Calculated properties

At the r²SCAN level, B at the Ga position neighboring a N-site vacancy in wurtzite gallium nitride (charge +3, Cs symmetry, local vibrational mode: the 9th highest of 9, in a phonon gap) shows a share of the mode's kinetic energy (on an N 1.52 Å from the defect's B, the higher in share of 2 such) of 0.21, a share of the mode's kinetic energy (on the defect's B) of 0.20, a share of the mode's kinetic energy (on an N 1.52 Å from the defect's B, the lower in share of 2 such) of 0.19 and a share of the mode's kinetic energy (on an N 1.53 Å from the defect's B) of 0.19.
At the r²SCAN level, Al at the Y position in cubic yttrium oxide (Ia-3, #206) (charge +2, C2 symmetry, local vibrational mode: the 2nd highest of 2, mainly a stretch of O-Al) (remark: may lie within the host's longitudinal optical band) shows a share of the mode's kinetic energy (on an O 1.82 Å from the defect's Al) of 0.52, a share of the mode's kinetic energy (on the defect's Al) of 0.21 and an angle of the motion from a ⟨111⟩ direction (for the defect's Al) of 7 degrees.
At the r²SCAN level, Cd at the In position neighboring N at the P position in zinc-blende indium phosphide (F-43m, #216) (charge -1, C3v symmetry, local vibrational mode: the highest of 2, 2-fold degenerate) shows a share of the mode's kinetic energy (on the defect's N) of 0.95.
At the r²SCAN level, Li at the Ga position neighboring Si at the Ga position in monoclinic gallium oxide (charge +1, at a 4-fold site of Ga, C1 symmetry, local vibrational mode: the 3rd highest of 3, mainly a stretch of O-Si) (remark: may lie within the host's longitudinal optical band) shows a share of the mode's kinetic energy (on an O 1.67 Å from the defect's Si) of 0.63, a share of the mode's kinetic energy (on the defect's Si) of 0.24 and a share of the mode's kinetic energy (on an O 1.60 Å from the defect's Si) of 0.03.
According to r²SCAN, B on Si's site next to Sc on Si's site in 4H-SiC (P63mc) (4H polytype, charge -1, Cs symmetry, local vibrational mode: the 2nd highest of 4, mostly of atoms other than the defect's B, in a phonon gap) has a share of the mode's kinetic energy (on a nearby Sc) of 0.04 and a share of the mode's kinetic energy (on a C 1.74 Å from the defect's B, the lower in share of 2 such) of 0.04.